Formula; Symmetry; System; Theory; Remark; Result
amorphous InGaZnO4 with an unpassivated surface; -; "etch step *Zn + *OH + HF(g) → *Zn-F + H2O(g) (HF turning OH into H2O, with its F going to Zn; once the site has reacted with 1 HF), surface area of 1.16 nm² per cell"; RPBE//r2SCAN+rVV10; "not checked against measurements; one patch of a glass that a learned potential made"; "adsorption energy before reaction (negative if bound) 0.06 eV; ΔE (separated reactants → separated products, best site) 0.01 eV"
H-covered Si(110) surface; -; band of the bend of SiH bonded to Ge and two Si (2 modes per cell) at the reacting site before the step H* + H* → H2(g) (at two bonded surface atoms (Ge-H and Ge-H)), in-plane cell area of 1.3 nm²; DFT (PBEsol); "not checked against measurements; rough, from few k-points"; in-plane infrared intensity I_x + I_y per cell 580 km/mol
reaction Al(acac)(CH3)2* → Al(CH3)2* + acac* on Mo(321); -; acac: acetylacetonate; rev-vdW-DF2; this method puts whole depositions too far uphill; reaction energy with each species adsorbed separately -0.03 eV
amorphous SiO2 with 4.1 OH per 100 Å² of surface; -; thiophene adsorbed, A = 1.45 nm² per cell; transition-state theory on ωB97M-V//r2SCAN+rVV10; "not checked against measurements; one patch of a glass that a learned potential made; the reference surface relaxed to a lower form; the slab has a lower form"; "k_B T² d ln k_des/dT for molecular desorption at 250 °C 0.60 eV; log10 of the rate coefficient for molecular desorption in s⁻¹ at 150 °C 8.7; log10 of the rate coefficient for molecular desorption in s⁻¹ at 250 °C 10.1; log10 of the rate coefficient for molecular desorption in s⁻¹ at 350 °C 11.0; log10 of the rate coefficient for molecular desorption in s⁻¹ at 450 °C 11.6"
β-silicon nitride; P63/m, no. 176; Ti atom occupying a Si lattice site (Ti_Si), charge -2, spin 1, about Cs symmetry, nucleus: Si with 4 N at 1.63 to 1.76 Å, 3.0 Å from the atom with the most spin, mean of 2 alike; DD-PBE0 on HSE06 geometries; -; net unpaired spin inside the atomic Voronoi polyhedron 0.016 electrons
bare Cu(111) surface relative to amorphous SiO2 with 4.1 OH nm⁻²; -; "initial uptake of methoxo(methyl)bis(methylcyclopentadienyl)hafnium after the inhibitor pyridine (100 Pa; a full layer wherever it stays), precursor pressure at the surface 10 Pa"; transition-state theory on r2SCAN+rVV10 (no better than guessing on published processes); "this method missed its lab check on sticking probabilities; first steps on ideal surfaces, not a film's selectivity; one patch of a glass that a learned potential made; the reference surface relaxed to a lower form; the slab has a lower form; this approach missed its lab check on selectivity; uptake on Cu(111) may be too low"; "log10 of the ratio of the uptake rate on Cu(111) to that on SiO2 at 150 °C -69.1; log10 of the ratio of the uptake rate on Cu(111) to that on SiO2 at 250 °C -56.6"
an O vacancy near the interface of amorphous Al2O3 on amorphous InGa3Zn2O8; -; 0.3 Å into the amorphous InGa3Zn2O8 from interface 1; HISS; "one site in one model; the glass itself may hold the carrier; includes a wider rearrangement of the stack; a lower structure may be missing; the same calculation in HSE06 missed its lab check"; (+2/0) charge transition level above the VBM of amorphous InGa3Zn2O8 3.56 eV
Al; Fm-3m; Pt on Al's site; DFT (PBEsol); this method missed its lab check; principal value of the isotropic elastic dipole tensor, P (positive = expansive) -3.5 eV
gas-phase dissociation Ni(vtms)(CO)2⁺ → Ni(CO)2 + SiMe3(vinyl)⁺; -; vtms: vinyltrimethylsilane; ωB97M-V//ωB97X-D3(BJ); "not checked against measurements; the double hybrid and the other functionals disagree"; energy change on dissociation at 0 K 3.49 eV
antipolar orthorhombic (Pbca) ZrO2 with Ba on 3.12% of the cation sites and compensating vacancies on 1.56% of the O sites; -; clamped to the polar phase's (001) plane at -2% biaxial strain, in its own lowest orientation, one quasi-random Zr31BaO63 cell; DFT (r2SCAN); not checked against measurements; "min(a_pc, b_pc, c_pc) 4.973 Å; intermediate pseudocubic lattice constant 5.202 Å; largest pseudocubic lattice parameter 5.303 Å"
the gas-phase dissociative ionization e⁻ + Ir(C4H6) → Ir + 1,3-C4H6⁺ + 2 e⁻; -; ligand: butadiene; r2SCAN-D4//ωB97X-D3(BJ); "not checked against measurements; includes a large, rough spin-orbit shift"; thermodynamic threshold energy at 0 K 11.14 eV
SiO2 on Si3N4 (model 2); -; "N atom (bonded to 3 Si at 1.62 to 1.75 Å; 1.6 Å from the defect's centre; 6.2 Å into the amorphous Si3N4 from the interface) at a Si dangling bond (backed by three N) (charge +1; 6.4 Å into the amorphous Si3N4 from the interface) in a stack"; hybrid DFT (HSE06); one small model of the interface; ground-state N partial charge from intrinsic atomic orbitals -1.11 e
polar orthorhombic (Pca21) ZrO2 with Y on 12.5% of the cation sites and Nb on 12.5% of the cation sites; -; stress-free, one quasi-random Zr24Y4Nb4O64 cell; DFT (r2SCAN); not checked against measurements; "unit-cell parameter a 5.304 Å; b-axis lattice parameter 5.087 Å; unit-cell dimension along the c axis 5.118 Å"
hcp Ru; P63/mmc; Re on Ru's site next to a vacancy of Ru, in the lowest form on its migration path; DFT (PBEsol); "a rival form or path lies close; this method missed its lab check"; "algebraically smallest eigenvalue of P_ij, the elastic dipole tensor (positive if the crystal expands) -6.6 eV; middle principal value of the elastic dipole tensor P_ij (positive = expands the crystal) -6.2 eV; P_1 (elastic dipole principal values ordered P_1 ≥ P_2 ≥ P_3, positive for dilatation of the crystal) -6.1 eV"
near-interface Si dangling bond (two Si neighbors and one O neighbor) in the HfO2/nitrided SiO2 gate stack on Si(001); -; 0.4 Å into the Si from interface 1, the upper (001) face of Si against SiO2, total charge 0, reaction: Si• + H2 → Si-H + H; LC-ωPBE; "one path at one site in one model; the released atom ends up bonded, not free; the same calculation in HSE06 missed its lab check"; forward barrier height 0.82 eV
a-InGaZnO (In:Ga:Zn = 1:1:2); -; "In atom (bonded to 6 O; 3.06 Å from the defect) at an O vacancy holding two H (charge 0; as two H on metals; the missing O was bonded to 2 In and 2 Zn; nearest metals Zn at 1.8 Å, In at 2.2 Å, In at 2.4 Å, Zn at 3.0 Å and Ga at 3.4 Å)"; HSE06 on r2SCAN geometries; "such values missed their lab check, which had only other elements; a learned potential made the glass"; ¹¹⁵In nuclear quadrupole coupling constant (C_Q) 350 MHz